First-principles data

When an O atom (bonded to 2 In and 1 Ga; 3.86 Å from the defect) at an O vacancy holding two H (charge +2; as one H on metal and a hydroxyl; the missing O was bonded to 2 Ga and 1 Zn; nearest metals Ga at 1.8 Å, Ga at 1.9 Å, Zn at 2.5 Å, Zn at 3.9 Å and Ga at 3.9 Å) in amorphous InGaZnO4 is calculated with r²SCAN (remark: such values missed their lab check; a learned potential made the glass), the ¹⁷O QCC (C_Q) is 5.41 MHz and the η (EFG) is 0.27.